Calculated properties

compound  space group  case  theory  remark  result
zinc interstitial in amorphous Y₂O₃  -  E_F = (E_VBM + E_CBM)/2  DD-PBE0 on r2SCAN geometries  not checked against measurements; a learned potential made the glass  energetically favored charge state 2 e
wurtzite AlN  P63mc  B on Al's site next to a vacancy of N, charge 0, spin 1/2, about Cs symmetry, nucleus: Al with 4 N at 1.88 to 1.91 Å, 2.87 Å from the atom with the most spin, mean of 2 alike, the higher in isotropic coupling's size of 2 such  DD-PBE0 on HSE06 geometries  -  quadrupole coupling constant C_Q(²⁷Al) 1.75 MHz; net unpaired spin inside the atomic Voronoi polyhedron 0.017 electrons
Si vacancy with added 4 H near the interface of pseudomorphic Si0.75Ge0.25 on Si(001)  -  distance from interface 1 into the Si: 3.4 Å  DFT (r2SCAN)  one site in one model; a nearby site is lower; a lower state of another sort isn't counted; not checked against measurements  binding energy (positive if bound) relative to 4 separate atoms of interstitial H 6.8 Å into the Si (Fermi level at the VBM of Si0.75Ge0.25) 8.20 eV
amorphous SiOₓ with x = 1.5 (modelled as Si44O66)  -  reaction Si-Si + H2 → Si-H + H-Si of one molecule with one Si-Si bond, at one 2.34 Å bond picked as typical, with the attacked Si bonded to 2 O and 2 Si, and the leaving Si to 4 Si at angles of 96°, 97° and 104° to the bond  transition-state theory on r2SCAN+rVV10  not checked against measurements; the glass is a bond-switching model; other bonds change too; may be several orders of magnitude too high; no tunnelling or back reaction  intrinsic rate constant at 25 °C with the molecule in place at the bond (log10 of the value in s⁻¹) -19.2; base-10 logarithm of the per-bond reaction rate in s⁻¹ under equilibrium with the gas phase (p = 1 bar, T = 25 °C) -32.4
OH-terminated α-cristobalite SiO₂(101) with 4.9 single Si-OH groups per nm²  -  gain peak (mostly the bend of CH bonded to two C and Hf) in the infrared difference spectrum (after less before, reacting groups only, field normal to the surface, 20 cm-1 line width) of the step O-H* + HfCp2Me2 → O-Hf(C5H5)2Me* + CH4, cell area 1.6 nm²  r2SCAN+rVV10  not checked against measurements; the product may have lower forms  IR intensity gained per cell (single-line equivalent at equal height) 3.2 km/mol
In-Ga-Zn oxide (amorphous, 3:2:1 metal atomic ratio)  -  O atom (bonded to 2 In and 1 Ga; 3.57 Å from the defect) at an O vacancy holding one H (charge +1; as H on metal; the missing O was bonded to 3 In; nearest metals In at 2.0 Å, In at 2.5 Å, In at 3.2 Å, In at 3.3 Å and Ga at 3.5 Å)  HSE06 on r2SCAN geometries  such values missed their lab check; a learned potential made the glass  ¹⁷O quadrupolar coupling constant C_Q 4.03 MHz
the reaction SiH2I2* → SiHI2* + H* on Si-terminated TaSi2(10-12) precovered with 3.9 N(CH3)2 per nm²  -  1.53 nm² cell  harmonic transition-state theory on RPBE//rev-vdW-DF2  the surface itself rearranges; the layer rearranges into a higher form than its reference, and a lower one may exist; the barrier may be far too high, as the top wasn't joined to the reactant; no saddle, as the path falls straight to the products  log10 of the site-normalized backward rate constant in s⁻¹ at unit coverages, 300 °C 9.1
monoclinic ZrO₂(-111) hydroxylated to 2.3 terminal OH/nm² and 2.3 bridging OH/nm², with 2.3 H₂O/nm²  -  reaction O-H* + TiCl4 → O-TiCl3* + HCl (first ligand exchange), 1.33 nm² supercell  r2SCAN+rVV10  this method missed its lab check on barriers; a lower path may exist; other bonds change too  forward barrier from the adsorbed state 0.96 eV; transition-state energy relative to the separated reactants -1.28 eV; reverse energy barrier starting from an intermediate 0.94 eV; overall activation energy (maximum energy increase from any state to any later state, including desorption) 0.96 eV
bare (100) face of MgO  -  surface Mg atom (bonded to 5 O, and to F of the adsorbate; 0.1 Å above the adsorbate-free surface's top heavy atom) beside reacted NF3 (split into FN (on Mg and O) and 2 × F (on Mg)), coverage = 0.71/nm2  r2SCAN ΔSCF on r2SCAN+rVV10 geometries  its lab check passed, but had no case like this; its calibration, in a metal, may not carry over; other products may be lower  Mg 2p3/2 BE (vs. E_vac of the adsorbate-free surface, one-point calibration to experiment) 54.13 eV
near-interface Zn_Al in an a-Al₂O₃/a-InGaZnO₄ stack  -  0.9 Å into the amorphous Al2O3 from interface 1, at a site bonded to 4 O, Fermi level at the VBM of amorphous InGaZnO4, against hcp Zn and fcc Al  HISS  one site in one model; includes a wider rearrangement of the stack; not converged with the cell's size; a hybrid's energy for a metal is a doubtful reference; not checked against measurements  defect formation energy E_f for q = +1 4.42 eV; defect formation energy E_f for q = 0 6.41 eV
O_i defect in amorphous In-Ga-Zn oxide, cation ratio In:Ga:Zn = 2:1:1  -  where at net charge 0 the defect is a peroxide dumbbell, its two O ends bound to In at 2.25/2.27/2.28 Å and 2.15/2.59 Å respectively  DFT (r2SCAN)  a learned potential made the glass; not checked against measurements, and a related check on crystals missed; a single hole may be bound too weakly; one site in one model; a lower form of another sort isn't counted  double acceptor level (1-/2-) above E_v 0.05 eV
In-Ga-Zn oxide (amorphous, 4:1:1 metal atomic ratio)  -  O atom (bonded to 2 In, 1 Ga and 1 Zn; to 2 In and 1 Ga without the defect; 1.76 Å from the defect) at an O vacancy holding one H (charge -1; as H on metal; the missing O was bonded to 2 In, 1 Ga and 1 Zn; nearest metals Zn at 2.0 Å, In at 2.2 Å, In at 2.3 Å, Ga at 2.5 Å and Ga at 3.3 Å)  DFT (r2SCAN)  not checked against measurements; a learned potential made the glass; it may ionize in a larger cell; metals trap two of the electrons, and in HSE06 such forms are almost never as stable as charge +1; without the cell's charged background, about 0.2 eV higher per unit of positive charge; with the core hole its sign may differ  initial-state O 1s core-level binding energy shift relative to the O average in the defect-free film 0.19 eV; defect-induced initial-state shift in the O 1s binding energy of the same atom 0.12 eV
zinc-blende InP  F-43m  Ta on In's site, in its lowest form at each charge  hybrid DFT (HSE06)  -  defect relaxation volume in charge state +1 at E_F = E_VBM -3.0 Å³; relaxation volume in charge state +1 with the Fermi level at the conduction band minimum 11.2 Å³; minimum dE_f/dε over defect orientations for biaxial tensile strain in the (001) plane, q = +1, E_F at the VBM 5 meV/%; (dE_f/dε_∥)_max over orientations, (001) biaxial strain, tension positive, q = +1, E_F = E_VBM 27 meV/%; strain derivative of the defect formation energy for uniaxial stress along [110] (tensile strain positive), charge state +1, E_F at the VBM, minimum over defect orientations 2 meV/%; maximum strain derivative of the defect formation energy over orientations, uniaxial tension along [110], charge state +1, Fermi level at the VBM 13 meV/%
TiSi  Pnma  interstitial I, another low site, I takes a site of Si and pushes that atom out, I next to 7 Ti and 3 Si, host Si displaced off the lattice sites, 0.24 Å from the nearest ideal Si site  DFT (r2SCAN)  rough, from a coarse k-mesh  trace of the relaxation volume tensor 30.2 Å³
c-Si  -  boron–silicon defect pair (B_{Si}–Siᵢ), spin-polarized, total moment 1 μB at charge state 0 and 0 μB at charge state -1  DD-r2SCAN  one charge is never the lowest (negative U); from an extrapolated curve; such barriers missed their lab check, and real ones can be far lower  classical hole capture barrier at charge -1 from the configuration coordinate diagram 0.37 eV
orthorhombic ordered Mg₀.₅Zn₀.₅O  Pmc2₁  substitutional gold impurity at the magnesium site (Au_{Mg}), ordered alloy  r2SCAN with HSE06 band edges  this method missed its lab check on levels  ZPL position for hole capture by a center of charge -1 2.19 eV; Franck–Condon relaxation energy on hole trapping by the -1 charge state 0.66 eV; crossing-point barrier for nonradiative multiphonon hole capture by the center in charge state -1 0.87 eV
4-layer GaS with AbbA BccB CbbC BccB stacking  -  stacking written from the bottom layer up, anion sites capitalized  optB86b-vdW  not checked against measurements  mean electrostatic potential at the atomic positions in layer 2 referenced to that in layer 1 (bottom layer counted first) -8.8 mV; mean electrostatic potential at the atomic positions in layer 3 referenced to that in layer 2 (bottom layer counted first) -0.5 mV; mean electrostatic potential at the atomic positions in layer 4 referenced to that in layer 3 (bottom layer counted first) -7.1 mV
monoclinic (P21/c) HfO2 with Sr on 6.25% of the cation sites and compensating vacancies on 3.12% of the O sites, with the dopants filling adjacent cation planes in turn, normal to the polar phase's c axis  -  stress-free, Hf30Sr2O62 cell  HSE06 on r2SCAN+rVV10 geometries  not checked against measurements  HOMO offset relative to the polar orthorhombic Pca2_1 phase, with levels aligned at the anions 0.06 eV; conduction-band offset relative to the polar Pca21 phase (anion-aligned) 0.13 eV
reaction Ru(dmpd)2* → Ru(dmpd)* + dmpd* on Ru(0001) precovered with 7.5 O per nm²  -  1.59 nm² cell, dmpd: 2,4-dimethylpentadienyl  harmonic transition-state theory on RPBE//rev-vdW-DF2  the barrier may be far too high, as the path may not begin at the reactant's lowest pose; DFT didn't follow the whole path; the saddle is mainly another motion than the bond's breaking; may be too fast, as any rise to the separated fragments isn't counted; the reactant is unbound in this method, so this means little  log₁₀ of the forward rate constant k_f (s⁻¹) at 200 °C -6.6; log₁₀ of the forward rate constant k_f (s⁻¹) at 300 °C -3.1; log₁₀ of the forward rate constant k_f (s⁻¹) at 400 °C -0.7
cubic ordered Ga₀.₂₅Al₀.₇₅P  P-43m  substitutional tin impurity at the aluminum site (Sn_{Al}), ordered alloy  DFT (r2SCAN)  -  Q_Bader(Sn), q = +1 1.07 e
zirconium-doped c-SrTiO₃ (Pm-3m) (Zr on 6.25% of Ti sites, 1.0×10²¹ Zr atoms per cm³)  -  periodic dopants in charge state q = 0, undoped lattice parameters from r2SCAN, w/o SOC  TASK on r2SCAN geometries  not checked against measurements; forms that distort the whole host were lower  host-band free-carrier count per dopant 0.00
gaseous Zr(NMe2)3(O2CH)  -  name: tris(dimethylamido)(formato)zirconium  PBE0-D3(BJ)//ωB97X-D3(BJ)  not checked against measurements  first vertical ionization energy 7.49 eV; adiabatic ionisation potential (AIP) 6.68 eV
cyclo[CH₂CH₂CH₂CHCH] on Al/Cu-terminated (001)-oriented η2-CuAl (axes chosen so that b < c < a)  -  -  detailed balance with unit sticking on r2SCAN+rVV10//rev-vdW-DF2  the same calculation in rev-vdW-DF2 missed its lab check on binding energies  log10(k_des/s⁻¹) at 200 °C 4.5; log10(k_des/s⁻¹) at 300 °C 6.8; log10(k_des/s⁻¹) at 400 °C 8.4
bare (110) face of GaAs  -  O atom (bonded to H and O) of intact adsorbed H2O2, coverage = 0.74/nm2  r2SCAN ΔSCF on r2SCAN+rVV10 geometries  its lab check passed, but had no case like this; at best metastable, as a reacted form is lower; less sure, as electrons probably drifted into a level that the hole pulls down  O 1s BE (vs. E_vac of the adsorbate-free surface, one-point calibration to experiment) 537.73 eV
ZrSiO4  I41/amd  N on O's site next to P on Si's site, in its lowest form at each charge  DD-r2SCAN  not checked against measurements  lowest principal value of the defect elastic dipole, q = -2, Fermi energy at the valence-band maximum (expansion positive) 8.5 eV; second-largest principal value of the elastic dipole tensor P_ij at q = -2 with the Fermi level at the valence band edge (positive sign for expansion) 9.9 eV; elastic dipole tensor, max. principal value (q = -2, E_F at VBM, > 0 for expansion) 23.3 eV
In-Ga-O in the amorphous phase (In:Ga at. ratio 1:5)  -  O atom (of a hydroxyl; neighbours Ga at 1.83 Å (which has 4 O), Ga at 2.07 Å (5 O); H at 0.983 Å; 0.98 Å from the defect) at interstitial H (charge +1; as a hydroxyl; nearest metals Ga at 2.3 Å, Ga at 2.6 Å, Ga at 2.6 Å, Ga at 2.7 Å and Ga at 2.9 Å), broadened by 1 eV, energy scale aligned to the experimental peak of ZnO  r2SCAN with a full core hole  such values missed their lab check; a learned potential made the glass  oxygen K-edge photoabsorption onset (defined by σ reaching 0.25 Mb) 533.82 eV; center of gravity of the O K-edge absorption from 528 to 548 eV 539.78 eV; location of the 1st of 3 maxima in the O K-edge absorption cross-section 535.9 eV; energy of the 2nd of 3 peaks in the O K-edge XANES 539.7 eV; O K-edge XAS peak energy E_peak (3rd of 3) 547.2 eV
monoclinic HfO2  P21/c  Sn on Hf's site next to a vacancy of O, charge -2, on the O site with 3 Hf at 2.04 to 2.14 Å, atom: O with 2 Hf at 1.98 to 2.08 Å and 1 Sn at 2.16 Å, 2.2 Å from the defect  PBEsol ΔSCF on r2SCAN geometries  such values missed their lab check  O 1s core-level shift relative to the same site in the perfect crystal -0.86 eV; O 1s XPS chemical shift vs. the mean of all oxygen sites in the defect-free crystal -1.10 eV
reaction Co(CH3CH(CH2)NC(CH3)NCH(CH3)CH3)(iPr-amd)* → Co(iPr-amd)* + CH3CH(CH2)NC(CH3)NCH(CH3)CH3* on Co(0001)  -  iPr-amd: N,N'-diisopropylacetamidinate  harmonic transition-state theory on r2SCAN+rVV10//rev-vdW-DF2  the same calculation in rev-vdW-DF2 missed its lab check on barriers; the barrier may be far too high, as the path may not begin at the reactant's lowest pose  log10 of the site-normalized backward rate constant in s⁻¹ at unit coverages, 300 °C 5.9
SiH3SiH2 adsorbed on Ni/Si-terminated NiSi(111) precovered with 6.9 Cl per nm²  -  1.16 nm² cell  rev-vdW-DF2  this method missed its lab check on clean surfaces  formation energy ΔE_f with respect to gaseous SiH₄ and H₂ -0.64 eV; change in adsorption energy relative to the clean surface (positive = weaker binding) 0.35 eV
the aqueous cleavage of the Zr-N bond of ZrF3-NH2 (a cluster model of the oxidised surface of a nitride of Zr) by acid hydrolysis with H3O⁺  -  3 further explicit waters, etchant at 1 mol/L, hydrolysis  ωB97M-V/SMD//B3LYP-D4  this method missed its lab check; includes the metal's uptake of water; the metal may hold too few waters  electronic energy change on forming the reactant complex from the isolated reactants -242.4 kJ mol⁻¹; electronic energy of the transition state relative to the separated reactants (Zr-N breaks and H transfer) -192.8 kJ/mol; electronic energy of the product complex relative to the isolated reactants -240.9 kJ mol⁻¹
interstitial H near the interface of Si3N4 on Si(111)  -  0.6 Å into the amorphous Si3N4 from interface 1, bonded to 1 N at charge +1, bonded to 1 Si at charge -1  hybrid DFT (HSE06)  one site in one model; its rebonding leaves an atom further out short of a bond; this method missed its lab check  isotropic HFCC (29Si) of the atom with the largest spin population, charge state 0 -204.9 MHz
gaseous SnCl3(OSiMe3)  -  name: trichloro(trimethylsiloxo)tin  G0W0@ωB97X-D3(BJ)//ωB97X-D3(BJ)  -  ionisation energy of occupied level 1, counted from the highest, degenerate levels grouped 10.9 eV